Calculated properties

Compound, Symmetry, Method, Calculated band gap indirectness (E_dir − Eg) from the optimally tuned hybrid [eV]
KPt3(CN)7, C2, "an optimally tuned hybrid (PBE-based, with a spin-orbit correction)", 0.00
RbBiOSe, P4/nmm, "an optimally tuned hybrid (PBE-based, with a spin-orbit correction)", 0.06
AcOI, P4/nmm, "an optimally tuned hybrid (PBE-based, with a spin-orbit correction)", 0.00
CaIn2N2, P6_3/mmc, "an optimally tuned hybrid (PBE-based, with a spin-orbit correction)", 0.00
Rb3Ga4AsBr12, I23, "an optimally tuned hybrid (PBE-based, with a spin-orbit correction)", 0.00
Th3N4, R-3m, "an optimally tuned hybrid (PBE-based, with a spin-orbit correction)", 0.49
calcite-type InBO3, R-3c, "an optimally tuned hybrid (PBE-based, with a spin-orbit correction)", 0.51
orthorhombic SrBi2Ta2O9, Cmc2_1, "an optimally tuned hybrid (PBE-based, with a spin-orbit correction)", 0.06